Calculated properties

formula & space group & system & theory & valence band maximum below the vacuum level [eV] \\
\hline
Cu2InAlTe4 & I-42m & (103) surface, ending in half a plane of Cu over Te, from the bulk band edges & r2SCAN+rVV10 & 4.78 \\